Simulation summary

3C-CSi [F-43m], complex of a C-site vacancy and N at the C position, 3C polytype, charge 0, spin 1/2, about Cs symmetry, nucleus: C with 4 Si at 1.87 to 1.90 Å, 1.87 Å from the atom with the most spin, mean of 2 alike by r2SCAN on HSE06 geometries (remark: in a test radical the isotropic part was over 25% off the all-electron value) => carbon-13 contact hyperfine coupling 31.8 MHz, b(¹³C) (where A∥ = a + 2b) 5.78 MHz